| Compound | System | Method | Remark | Result |
|---|---|---|---|---|
| p(2×2)-O on Ir(111) at a quarter monolayer in fcc hollows | band of the C-C stretch of CH bonded to two C and Ru (mixed with the bend of CH bonded to two C and Ru; the 4th highest in wavenumber of 4 such; one mode per cell) at the reacting site after the step Ru(EtCp)2 → C14H17Ru* + H* (Ru(EtCp)2 dissociates at a C-H bond of an ethyl's CH3), in-plane cell area of 1.0 nm² | DFT-PBEsol | the product may have lower forms | mean bond distance of the stretching bonds 1.433 angstrom |
| β-Si3N4(0001) with 6.0 NH2/nm² and 6.0 NH/nm² | band of the symmetric C-H stretch of CH3 bonded to O (2 modes per cell) at the reacting site after the step N-H* + Si(nPr)(OMe)3 → N-Si(nPr)(OMe)2* + MeOH, in-plane cell area of 1.5 nm² | rev-vdW-DF2 | the product may have lower forms | mean bond distance of the stretching bonds 1.105 angstrom |
| (101)-oriented alpha-cristobalite SiO2 with 4.9 Q3 Si-OH surface sites per nm² | band of the O-H stretch of OH bonded to Hf (the 3rd highest in wavenumber of 3 such; one mode per cell) at the reacting site before the step Hf-O-H* + InMe3 → Hf-O-InMe2* + CH4 (earlier: HfCl4 binds at O-H and loses Cl as HCl, then H2O replaces the grafted group's Cl with OH, releasing HCl (three times)), in-plane cell area of 1.6 nm² | rev-vdW-DF2 | - | mean bond distance of the stretching bonds 0.973 angstrom |
| hydroxylated monoclinic ZrO2(001) slab carrying 7.5 bridging OH groups per square nanometer | band of the Mo-O stretch of O bonded to Mo and Zr (one mode per cell) at the reacting site after the step O-H* + MoO2Cl2 → O-MoO2Cl* + HCl, in-plane cell area of 1.1 nm² | DFT-PBEsol | the product may have lower forms | mean bond distance of the stretching bonds 1.753 angstrom |
| hydroxylated monoclinic HfO2(-111), with 2.3 terminal OH and 2.3 bridging OH per nm² | band of the O-H stretch of hydrogen-bonded OH bonded to two Hf (one mode per cell) at the reacting site before the step O-H* + Ru(EtCp)(dmpd) → O-Ru(EtCp)* + Hdmpd (dmpd = 2,4-dimethylpentadienyl), 1.3 nm² cell | DFT-PBEsol | - | mean bond distance of the stretching bonds 1.030 angstrom |
| H-terminated Si0.5Ge0.5(100)-(2×1) (one H per dimer atom) | band of the Si-H stretch of SiH bonded to Ge and two Si (mixed with the Si-H stretch of SiH bonded to two Ge and Si; Si-H stretch of SiH bonded to three Ge; one mode per cell), in-plane cell area of 1.2 nm² | DFT-PBEsol | one random arrangement of the alloy | mean bond distance of the stretching bonds 1.507 angstrom |
| otherwise hydrogen-covered silicon (110) face | band of the Si-H stretch of SiH bonded to three Si (3 modes per cell) beside the reacting site before the step SiHCl3(g) → SiCl3* + H* (at two bonded surface atoms (bare Si and bare Si)), in-plane cell area of 1.3 nm² | DFT-PBEsol | - | mean bond distance of the stretching bonds 1.510 angstrom |
| amorphous InGaZnO4 with 6.9 OH per nm² | band of the Zn-O stretch of O bonded to Ga, In and Zn (mixed with the In-O stretch of O bonded to Ga, In and Zn; skeletal bend at Ga bonded to five O; one mode per cell) at the reacting site before the step O-H* + O-ZnEt* → (O)2Zn* + C2H6 (earlier: ZnEt2 binds at O-H and loses Et as C2H6), 1.2 nm² cell | rev-vdW-DF2 | one small patch, and a learned potential made the glass | mean bond distance of the stretching bonds 1.882 angstrom |
| hydroxylated α-Al2O3(0001) surface with 15.3 bridging OH groups per nm² | band of the O-H stretch of OH bonded to two Al (one mode per cell) at the reacting site after the step O-H* + RuCp2 → O-Ru(C5H5)* + CpH, in-plane cell area of 1.4 nm² | DFT-PBEsol | the product may have lower forms | mean bond distance of the stretching bonds 0.972 angstrom |
| clean (111) surface of rhodium | band of the C-H stretch of CH bonded to two C and Rh (the lower in wavenumber of 2 such; one mode per cell) at the reacting site after the step RuCp2 → Ru(C5H5)* + C5H5*, in-plane cell area of 1.0 nm² | r²SCAN+rVV10 | the product may have lower forms | mean bond distance of the stretching bonds 1.089 angstrom; bond-projected interatomic force constant in Cartesian coordinates 31.3 eV/Å² |
| clean (0001) surface of ruthenium | band of the antisymmetric Pt-C stretch of CH3 bonded to Pt (2 modes per cell) at the reacting site after the step Pt(MeCp)Me3 → C9H15Pt* + H* (Pt(MeCp)Me3 dissociates at a C-H bond of the ring's methyl), in-plane cell area of 1.0 nm² | DFT-PBEsol | the product may have lower forms | mean bond distance of the stretching bonds 2.035 angstrom |
| Ge(100)-(2×1) surface made up of H–Ge–Ge–SH dimers with all SH groups on one side of the row | band of the Ge-S stretch of SH bonded to Ge and Hf (one mode per cell) at the reacting site after the step S-H* + HfCl4 → S-HfCl3* + HCl, in-plane cell area of 1.3 nm² | DFT-PBEsol | the product may have lower forms | mean bond distance of the stretching bonds 2.333 angstrom |
| clean (111) surface of aluminum | band of the C-H stretch of CH3 bonded to N (the lower in wavenumber of 2 such; one mode per cell) at the reacting site after the step SiMe3(NMe2) → SiMe3* + NMe2*, in-plane cell area of 1.1 nm² | DFT-PBEsol | the product may have lower forms | mean bond distance of the stretching bonds 1.114 angstrom |
| bare Mo(110) | band of the antisymmetric C-H stretch of CH3 bonded to In and Mo (one mode per cell) at the reacting site after the step InMe3 → InMe2* + Me*, 1.1 nm² cell | rev-vdW-DF2 | the product may have lower forms | mean bond distance of the stretching bonds 1.102 angstrom |
| bare InP(110) | band of the Mo-Cl stretch of Cl bonded to Mo (one mode per cell) at the reacting site after the step MoO2Cl2 → MoO2Cl* + Cl*, in-plane cell area of 1.5 nm² | rev-vdW-DF2 | the product may have lower forms | mean bond distance of the stretching bonds 2.246 angstrom |